H in-diffusion at the Mo/Si-terminated tetragonal MoSi2(110) surface, 9.3 hydrogen adatoms per square nanometer (5 per cell), all left on the surface but the most weakly bound, which moves from its best buried site no deeper than 2.15 Å to its best site 2.15 to 4.3 Å deep by RPBE on rescaled rev-vdW-DF2 geometries (remark: not checked against measurements) -> overall energy barrier without zero-point correction 0.59 eV
Aurivillius-phase strontium bismuth tantalate (Cmc21, #36), point defect Pt_Ta, dopant-favourable growth limit, (Δμ_Pt, Δμ_Ta) = (-0.04, -8.86) eV with respect to the elements by r2SCAN with HSE06 band edges (remark: a lower state may be missing; not checked against measurements) -> formation energy at the VBM for charge state -2 6.05 eV, formation energy at the VBM for charge state -3 9.37 eV
indium nitride, point defect B_In, charge +1, 1 unpaired electron, off-site B, no free-carrier scattering, direction-averaged by PBEsol (partly with r2SCAN force constants) + T-matrix and Boltzmann transport (remark: the same calculation in r2SCAN missed its lab check on dopants that give free carriers; the defect's scattering is probably a little low; leaves out scattering by the defect's spin or reorientation; from a small supercell, whose images affect the defect strongly; the host's gap nearly or wholly closes in this functional; sensitive to a small gap between the defect's levels) -> lattice heat conductivity for 1 × 10¹⁷ defects per cubic centimetre at 300 K 112 W m-1 K-1, lattice thermal conductivity at 300 K for a defect concentration of 1 × 10¹⁸ cm⁻³ 108 W m-1 K-1, lattice thermal conductivity at 300 K for a defect concentration of 1 × 10¹⁹ cm⁻³ 85.8 W m-1 K-1, lattice contribution to the thermal conductivity at 300 K with 1 × 10²⁰ defects per cm³ 41.0 W m-1 K-1, phonon thermal conductivity at 300 K and a defect density of 1 × 10²¹ cm⁻³ 12.9 W m-1 K-1
nitrided SiO2 film on the polar 4H-SiC surfaces, C atom (bonded to 1 H at 1.11 Å and 3 Si at 1.86 to 1.90 Å; bonded to the added H; 1.1 Å into the 4H-SiC from the interface at the C face (000-1) of 4H-SiC) at interstitial H (charge 0; spin moment 1 μB; 2.1 Å into the 4H-SiC from the interface at the C face (000-1) of 4H-SiC) in a stack by HSE06 ΔSCF (remark: atoms' shifts narrowly missed their lab check; one small model of the interface; the mean of any spin-split line) -> C 1s chemical shift relative to the same atom in the absence of the defect -2.04 eV
amorphous Ni60Nb40 with one added Na atom, geometry-optimized from the largest cavities, site average by r2SCAN (remark: not checked against measurements; a learned potential made the glass) -> solution energy referenced to bulk Na 2.65 eV, E_sol at the TS of the minimum-barrier hop (vs. bulk Na) 4.71 eV
equiatomic iron-cobalt (Pm-3m, #221), under (110)[001] shear, all other stress components relaxed by PBEsol -> strain normal to the shear plane at 1.4% shear strain 0.0 %, strain normal to the shear plane at 3.5% shear strain 0.2 %, strain normal to the shear plane at 7% shear strain 0.9 %, strain normal to the shear plane at 10.5% shear strain 2.0 %, strain normal to the shear plane at 14% shear strain 3.3 %, strain normal to the shear plane at 17.5% shear strain 4.8 %
the aqueous conversion of [Ti(C6H6O7)(OH)(H2O)2] (octahedral, doublet, ligand bound by 1 alcohol OH and 2 carboxyl O, protonated at carboxyl O and coordinated alcohol O) to [Ti(C6H5O7)(H2O)4] (pentagonal bipyramidal, doublet, ligand bound by 1 alcohol O and 2 carboxyl O, protonated at carboxyl O), balanced by liquid water; ligand, in any protonation state: citrate by ωB97M-V/SMD//B3LYP-D4 with 12 explicit outer waters and a learned potential's vibrations (remark: not checked against measurements; unsure by about 10 kJ/mol) -> standard Gibbs energy change (ΔG°, 25 °C) 6.0 kJ/mol
SiO2/GaN(1-100) stack, Ga atom (bonded to 1 O at 1.84 Å, 2 N at 2.00 to 2.03 Å and 1 Ga at 2.61 Å; 1.8 Å from the defect's centre; 0.8 Å into the GaN from the interface) at an N vacancy (charge -1; 0.6 Å into the GaN from the interface) in a stack by r2SCAN ΔSCF on HSE06 geometries (remark: atoms' shifts narrowly missed their lab check; one small model of the interface) -> Ga 2p chemical shift relative to the same atom in the absence of the defect -1.14 eV
gaseous TeHPh, name: hydrido(phenyl)tellurium by binary-encounter-Bethe (BEB) theory on G0W0 levels//ωB97X-D3(BJ) (remark: not checked against measurements) -> rate coefficient for ionization by electron impact (Maxwell–Boltzmann distribution, k_BT_e = 2 eV) 1.1e-15 m³/s, rate coefficient for ionization by electron impact (Maxwell–Boltzmann distribution, k_BT_e = 3 eV) 7.1e-15 m³/s, rate coefficient for ionization by electron impact (Maxwell–Boltzmann distribution, k_BT_e = 5 eV) 3.7e-14 m³/s, rate coefficient for ionization by electron impact (Maxwell–Boltzmann distribution, k_BT_e = 10 eV) 1.6e-13 m³/s
the reaction RhCl(CO)2* → Rh(CO)2* + Cl* on Rh(211) precovered with 7.5 O per nm², 1.07 nm² cell by harmonic transition-state theory on rev-vdW-DF2 (remark: this method missed its lab check on clean surfaces' barriers; the layer rearranges into a higher form than its reference, and a lower one may exist; the barrier may be too high, as the path starts above the reactants' lowest state; may be too fast, as any rise to the separated fragments isn't counted) -> log10 of the forward rate constant in s⁻¹ at 200 °C 10.2, log10 of the forward rate constant in s⁻¹ at 300 °C 10.8, log10 of the forward rate constant in s⁻¹ at 400 °C 11.2
4H-SiC (space group P6₃mc) in which Mn replaces 6.25% of the C atoms (3.0×10²¹ cm⁻³), neutral dopants in a periodic supercell, hexagonal site with 4 Si neighbours, lattice fixed at the undoped host's r2SCAN values, site symmetry m, without spin-orbit coupling by r2SCAN (remark: not checked against measurements; another form is close in energy, and other methods may prefer it) -> computed mean energy of the 2nd-lowest spin-minority impurity band within the band gap above the VB edge 0.76 eV, computed onset of the second-lowest minority-spin impurity band within the bandgap above E_VBM 0.45 eV, computed E_max of the second-lowest minority-spin gap-state band above the VB edge 1.20 eV, fractional occupancy of the second-lowest impurity band in the band gap, minority spin 100 %, localisation on Mn of the second-lowest minority-spin in-gap impurity band 58 %, projection of the second-lowest minority-spin in-gap impurity band onto the atoms adjacent to Mn 18 %
β-Si3N4(0001) terminated with 6.0 NH2 and 6.0 NH groups per nm², reaction N-GaMe2* + NH3 + NH3 → N-GaMe(NH2)* + CH4 + NH3 (co-reactant's ligand exchange; following N-H* + GaMe3 → N-GaMe2* + CH4; the grafted Ga is bonded to one N and one NH2 of the surface), calculated in a cell of 1.50 square nanometers by RPBE//r2SCAN+rVV10 (remark: not checked against measurements) -> joint adsorption energy of both molecules before reaction, negative if bound -0.20 eV, ΔE_rxn (separated reactants → separated products, best site found) -0.82 eV, ΔE (separated reactants → adsorbed products, before desorption) -0.71 eV